First-principles data

When Sr-Ge co-doped wurtzite AlN with 25% Sr and 25% Ge on the cation sites (0 GPa, Al$_{24}$Sr$_{12}$Ge$_{12}$N$_{48}$ quasirandom supercell, single configuration) is calculated with DFT-r2SCAN (remark: the same calculation in r2SCAN+rVV10 missed its lab check), the thickness-extensional coupling factor squared, k_t² is 1.3 %. We ran DFT-HSE06 on wurtzite AlN doped with 25% Fe on the cation sites (0 GPa, Al$_{36}$Fe$_{12}$N$_{48}$ quasirandom supercell, single configuration) (remark: the same calculation in r2SCAN+rVV10 missed its lab check; an electronic state is unsure) and found that its thickness-extensional coupling factor squared, k_t² is 5.7 %. When Na-B co-doped wurtzite ZnO with 16.7% Na and 16.7% B on the cation sites (0 GPa, Zn$_{32}$Na$_8$B$_8$O$_{48}$ quasirandom supercell, single configuration) is calculated with r2SCAN+rVV10 (remark: not checked against measurements), the thickness-extensional coupling factor squared, k_t² is 13.0 %. We ran DFT-HSE06 on wurtzite ZnS doped with 4.17% Mg on the cation sites (0 GPa, Zn$_{46}$Mg$_2$S$_{48}$ quasirandom supercell, single configuration) (remark: not checked against measurements) and found that its thickness-extensional coupling factor squared, k_t² is 0.3 %. We ran DFT-HSE06 on wurtzite BeO doped with 25% Zn on the cation sites (0 GPa, Be$_{36}$Zn$_{12}$O$_{48}$ quasirandom supercell, single configuration) (remark: not checked against measurements) and found that its thickness-extensional coupling factor squared, k_t² is 0.9 %. When Na-Sc co-doped wurtzite ZnO with 8.33% Na and 8.33% Sc on the cation sites (0 GPa, Zn$_{40}$Na$_4$Sc$_4$O$_{48}$ quasirandom supercell, single configuration) is calculated with DFT (LDA) (remark: not checked against measurements), the thickness-extensional coupling factor squared, k_t² is 11.1 %. When wurtzite ZnS with Cd on 33.3% of the cation sites (stress-free, one quasi-random Zn32Cd16S48 cell) is calculated with DFT-HSE06 (remark: not checked against measurements), the thickness-extensional coupling factor squared, k_t² is 0.6 %. When Sr-Ge co-doped wurtzite GaN with 4.17% Sr and 4.17% Ge on the cation sites (0 GPa, Ga$_{44}$Sr$_2$Ge$_2$N$_{48}$ quasirandom supercell, single configuration) is calculated with r2SCAN+rVV10 (remark: not checked against measurements), the thickness-extensional coupling factor squared, k_t² is 1.6 %.